Computed values

[SevenNet-l3i5 (machine-learned potential)] NbNi2Si2 (niobium nickel silicide) in I4/mmm, No. 139: c11 = 230.2 GPa, c12 = 244.7 GPa, c13 = 200.9 GPa, c33 = 348.2 GPa, c44 = 61.07 GPa
[MACE-MPA-0 (machine-learned potential)] NaCdCl3 (sodium cadmium chloride) in R-3, No. 148, in the NaCdBr3 lattice: c11 = 14.08 GPa, c12 = 12.45 GPa, c13 = -7.70 GPa, c33 = -5.31 GPa, c44 = 0.08 GPa
[MACE-MPA-0 (machine-learned potential)] Er-Hf-Ga compound ErHf2Ga4 in I4/mmm, No. 139: c11 = 172.1 GPa, c12 = 72.32 GPa, c13 = 57.10 GPa, c33 = 123.5 GPa, c44 = -344.6 GPa
[r2SCAN meta-GGA] ScAlO3 (scandium aluminum oxide) in P6_3/mmc, No. 194 (remark: doubtful: the cell is unstable against strain in DFT): c11 = 254.0 GPa, c12 = 293.4 GPa, c13 = 73.71 GPa, c33 = 308.1 GPa, c44 = 76.28 GPa
[DFT (PBEsol)] Li3GaTe4 (lithium gallium telluride) in I-42m, No. 121 (remark: doubtful: the cell is unstable against strain in DFT): c11 = 27.28 GPa, c12 = 21.66 GPa, c13 = 19.13 GPa, c33 = 52.89 GPa, c44 = 2.27 GPa
[SevenNet-l3i5 (machine-learned potential)] SrOsFeO6 (strontium osmium iron oxide) in P-31m, No. 162 (remark: not the ground state): c11 = 65.07 GPa, c12 = 71.42 GPa, c13 = 21.47 GPa, c33 = 64.79 GPa, c44 = 12.46 GPa
[PET-OMAD-S (machine-learned potential)] Ag2Ge3 (silver germanide) in P6_3/mmc, No. 194: c11 = 76.48 GPa, c12 = 88.57 GPa, c13 = 73.90 GPa, c33 = 90.87 GPa, c44 = 6.11 GPa
[PET-MAD-S 1.6 (machine-learned potential)] Ca-Al compound CaAl2 in R-3m, No. 166 (remark: doubtful: it relaxed to a cell whose proportions differ from the given one's by over 8%): c11 = 32.60 GPa, c12 = 31.79 GPa, c13 = 38.50 GPa, c33 = 115.8 GPa, c44 = 43.80 GPa
[DFT (PBEsol)] CsBrF2 in R-3m, No. 166: c11 = 19.21 GPa, c12 = 11.90 GPa, c13 = 11.09 GPa, c33 = 15.16 GPa, c44 = -0.97 GPa
[EAM (force field)] Mo-Ni compound MoNi4 in R-3m, No. 166: c11 = 211.0 GPa, c12 = 99.99 GPa, c13 = 72.37 GPa, c33 = 262.2 GPa, c44 = 26.24 GPa
[PET-OMat-S (machine-learned potential)] Ni-Al compound Ni7Al2 in P-3m1, No. 164: c11 = 322.3 GPa, c12 = 137.9 GPa, c13 = 88.55 GPa, c33 = 370.9 GPa, c44 = 38.66 GPa
[SevenNet-0 (machine-learned potential)] Nb-Cr compound Nb5Cr4 in I4/mmm, No. 139: c11 = 210.7 GPa, c12 = 181.1 GPa, c13 = 185.4 GPa, c33 = 275.2 GPa, c44 = 1.01 GPa
[PET-OMAD-S (machine-learned potential)] Ga2AlNAs2 in P-3m1, No. 164 (remark: doubtful: the cell is unstable against strain in DFT): c11 = 113.9 GPa, c12 = 113.5 GPa, c13 = 63.84 GPa, c33 = 152.3 GPa, c44 = 49.42 GPa
[PET-OMat-S (machine-learned potential)] GaGe (gallium germanide) in F-43m, No. 216, in the SnGe lattice: c11 = 19.03 GPa, c12 = 13.92 GPa, c44 = -0.54 GPa
[SevenNet-l3i5+D3(BJ) (machine-learned potential)] NaScTi2O6 in R3, on the lattice of NaScPb2O6: c11 = 29.66 GPa, c12 = 104.2 GPa, c13 = -28.52 GPa, c33 = 68.65 GPa, c44 = -22.32 GPa
[DFT-LDA] U-Cr compound UCr2 in Fd-3m, No. 227 (remark: doubtful: the cell is unstable against strain in DFT): c11 = 218.8 GPa, c12 = 210.9 GPa, c44 = -39.82 GPa